## CaLuSi2 (P21/m), (210) surface
r²SCAN results
work function Φ: 3.54 eV